Computed values

Task: estimate the RPBE//rev-vdW-DF2 result for Ru(EtCp)2 adsorbed on Ru(0001) precovered with 10.1 H per nm² (surface cell area 1.59 nm²) (remark: the same calculation in rev-vdW-DF2 missed its lab check on clean surfaces; the search may have missed a lower arrangement of the layer).
Answer: adsorption energy (negative values indicate binding) 0.81 eV and adsorption energy penalty vs. the clean surface (positive = weaker binding) 0.24 eV

Q: What does ωB97M-V//ωB97X-D3(BJ) give for the gas-phase ion-pair formation e⁻ + In(allyl)Me → In(allyl)⁺ + CH3⁻ + e⁻ (remark: not checked against measurements)?
A: The thermodynamic energy threshold E_thr at 0 K is 7.70 eV.

Task: estimate the transition-state theory on rev-vdW-DF2//r2SCAN+rVV10 result for trimethylgallium adsorbed on clean molybdenum (110) surface (1.12 nm² supercell) (remark: this method missed its lab check on desorption; a lower, reacted state exists).
Answer: activation energy of non-dissociative desorption at 250 °C (Arrhenius) 1.64 eV, log10(k_des/s⁻¹) for molecular desorption at 150 °C -0.3, log10(k_des/s⁻¹) for molecular desorption at 250 °C 3.5, log10(k_des/s⁻¹) for molecular desorption at 350 °C 6.0 and log10(k_des/s⁻¹) for molecular desorption at 450 °C 7.8

Task: estimate the DFT (r2SCAN) result for a Zn atom (bonded to 4 O; 2.70 Å from the defect) at interstitial H (charge -1; as a hydroxyl; nearest metals Ga at 2.4 Å, Zn at 2.5 Å, Zn at 2.5 Å, In at 2.5 Å and Zn at 2.6 Å) in amorphous multicomponent oxide with In, Ga and Zn cations in a mole ratio of 2:1:3 (remark: such values missed their lab check; a learned potential made the glass; it may ionize in a larger cell; metals trap two of the electrons, and in HSE06 such forms are almost never as stable as charge +1; includes a lasting rearrangement of the glass).
Answer: electric quadrupole interaction constant C_Q(⁶⁷Zn) 19.2 MHz and quadrupolar asymmetry 0.34

Q: What does rev-vdW-DF2 give for Ta(NH2)Cl2 adsorbed on N-terminated ε-TaN(10-11)?
A: The net Bader charge of the adsorbate is 0.10 e, the adsorption-induced work function shift Δφ for a surface area of 1.12 nm² per adsorbate is 0.31 eV and the highest harmonic wavenumber of the adsorbate is 3448 1/cm.

Task: estimate the rev-vdW-DF2 result for the reaction RhCp(CO)2* → Rh(CO)2* + (Cp)* on Rh(211) (remark: this method puts whole depositions too far uphill; a bond is so stretched that an adsorbate may be little more than its pieces).
Answer: Δ_rE for separately adsorbed species -0.16 eV

Task: estimate the PBEsol ΔSCF on r2SCAN+rVV10 geometries result for a surface Hf atom (bonded to 6 O, and to O of the adsorbate; 1.8 Å below the adsorbate-free surface's top heavy atom) beside the adsorbed product of the step (O)2Hf(C5H5)(NMe2)* + H2O → (O)2Hf(C5H5)(OH)* + HNMe2 (earlier: HfCp(NMe2)3 binds at O-H and loses NMe2 as HNMe2, then the grafted group loses NMe2 as HNMe2 to another O-H) on hydroxylated m-HfO2(-111) with terminal and bridging OH coverages of 2.3 and 2.3 nm⁻² (adsorbed at a surface density of 0.76 × 10¹⁴ per cm²) (remark: its lab check passed, but had no case like this; the product may have lower forms; less sure for a transition metal in a compound).
Answer: hafnium 4f7/2 core-electron binding energy shift (ΔCEBE) from the same level in the substrate 0.08 eV

Task: estimate the PBE0-D3(BJ)//ωB97X-D3(BJ) result for the gas-phase dissociative electron attachment e⁻ + SnMe3(OSiH3) → SnMe2(OSiH3)⁻ + CH3 (remark: not checked against measurements).
Answer: thermodynamic energy threshold E_thr at 0 K 0.76 eV

Q: What does harmonic transition-state theory on r2SCAN+rVV10//rev-vdW-DF2 give for the reaction (Cp)* → cyclo[CCHCHCHCH]* + H* on Si-terminated CoSi2(111) precovered with 2.0 Co(Cp) per nm² (surface cell area 1.49 nm²) (remark: the same calculation in rev-vdW-DF2 missed its lab check on clean surfaces' barriers)?
A: The log10 of the forward rate constant in s⁻¹ at 200 °C is 10.8, the log10 of the forward rate constant in s⁻¹ at 300 °C is 11.2, the log10 of the forward rate constant in s⁻¹ at 400 °C is 11.5 and the lg(k_rev/s⁻¹) at 300 °C, site-normalised, unit coverages is 6.6.

Task: estimate the r2SCAN with semicore states result for a Zn atom (bonded to 4 O at 1.87 to 2.12 Å) in amorphous phase of InGaZnO4 (270 K/ps quench) (non-defective cell, melt-quench realization 5) (remark: such values missed their lab check; a learned potential made the glass).
Answer: electric quadrupole interaction constant C_Q(⁶⁷Zn) 31.4 MHz

Q: What does HSE06-D3(BJ)//r2SCAN+rVV10 give for the etch step (*O)3SiH + H2O(g) → (*O)3Si(OH) + H2(g) (H2O replacing H) on α-cristobalite SiO2(101) with 4.9 Si-H per nm² (1.63 nm² surface cell)?
A: The vacuum-aligned lowest unoccupied level of the product slab, free of gaseous products is -0.71 eV.

Task: estimate the DFT (r2SCAN) result for a Sb–vacancy defect pair (SbSi–VSi) in 4H-CSi [P63mc] (minimum-energy geometry along the jump path) (remark: a rival form or path lies close; the supercell may bias an open shell's anisotropy; not checked against measurements).
Answer: lowest principal value of the elastic dipole tensor for q = -2, E_F = E_VBM (positive = expansive) 7.7 eV, intermediate principal double-force moment of the defect (elastic dipole, positive = expansive), charge -2, Fermi level at the top of the valence band 17.5 eV and largest principal value of the elastic dipole tensor in charge state -2 with the Fermi level at the VBM (positive for lattice expansion) 25.5 eV